DFT results

orthorhombic La6 Mg5 Y1 [Cmmm, No. 65] by r²SCAN (remark: metallic, and in good metals electrons carry most of the heat) => bulk over shear modulus 1.84, longitudinal sound speed 3.59 km/s, transverse sound speed 2.02 km/s, mean sound speed 2.24 km/s, Debye temperature 210 K, minimum lattice thermal conductivity 0.42 W/(m K)
rhombohedral Ba3 S2 [R$\bar{3}$m, No. 166] by r²SCAN+rVV10 (remark: metallic, and in good metals electrons carry most of the heat) => bulk over shear modulus 4.58, longitudinal sound speed 2.88 km/s, transverse sound speed 1.19 km/s, mean sound speed 1.34 km/s, Debye temperature 117 K, minimum lattice thermal conductivity 0.25 W/(m K)